Computed values

Q: What does LDA give for a cadmium atom occupying a gallium lattice site in trigonal ordered Ga₀.₂₅Al₀.₇₅Sb in P3m1 (1 in 4) (remark: doubtful: it includes the strain energy of another functional's geometry)?
A: The substitution energy is 0.66 eV.

Q: What does PBEsol give for the (110) surface of Ti2Pd3 in Cmcm (17.8 Å film)?
A: The density of states within about 0.2 eV of the Fermi level is 0.874 states/eV per atom.

Task: estimate the HSE06 result for a gallium atom occupying a germanium lattice site (site 5 of 5) in triclinic Ge₅Si in P1̄ (1 in 20).
Answer: calculated widest gap near the Fermi level 0.583 eV and calculated gap between filled and empty levels 0.000 eV

Task: estimate the PBEsol result for the (10-11) surface of Nd2O2S in P-3m1 (9.0 Å film).
Answer: net magnetic moment 1.20 μB/atom

Q: What does r2SCAN give for B substituting for Ge in orthorhombic ZnGeN2 in Pna21 (1 in 8)?
A: The calculated widest gap near the Fermi level is 2.460 eV and the calculated gap between filled and empty levels is 0.000 eV.
As measured, undoped ZnGeN2 (Pna21) has a band gap of 3.4 eV (direct).

Q: What does PET-OMat-S (machine-learned potential) give for monoclinic AgAlSSe in Cc?
A: The volume is 23.4 Å³/atom.

Task: estimate the MGGAC result for a germanium atom occupying a molybdenum lattice site in cubic perovskite BaMoO₃ in Pm3̄m (25% Ge).
Answer: density of states within about 0.4 eV of the Fermi level 0.330 states/eV per atom

Task: estimate the HSE06 result for a cadmium atom occupying a zinc lattice site (site 1 of 2) in orthorhombic ordered Mg₀.₂₅Zn₀.₇₅Te in Amm2 (5.56% Cd).
Answer: lattice constant a 4.407 Å, lattice constant b 8.835 Å, lattice constant c 12.50 Å, mean distance from the doped site to its 4 nearest neighbours 2.819 Å and change in volume per atom 0.802 %

Task: estimate the PBEsol result for rhombohedral Nb₄VSn₂ in R3̄m (remark: without LO-TO splitting).
Answer: highest zone-center phonon frequency 269 cm-1

Task: estimate the mBEEF result for tetragonal HfMoSi₄(101) surface in P4/mmm (12.0 Å film) (remark: doubtful: it includes the strain energy of another functional's geometry).
Answer: surface energy 1.86 J/m2

Q: What does BLYP give for a chlorine atom occupying an oxygen lattice site (site 1 of 3) in monoclinic YGaO₃ in C2/c (1 in 24)?
A: The net spin moment of the cell is 1 μB and the largest spin moment on one atom is 0.237 μB.

Task: estimate the PET-OMAD-S (machine-learned potential) result for monoclinic Al₈PNAs₂Bi₂Sb₂ in Pm.
Answer: shear modulus (Hill average) 22.25 GPa, Young's modulus (Hill average) 56.25 GPa, highest zone-centre vibration of the computed cell 714.7 cm⁻¹, Poisson's ratio (Hill average) 0.264, longitudinal speed of sound in a polycrystal 3.938 km/s and transverse speed of sound in a polycrystal 2.230 km/s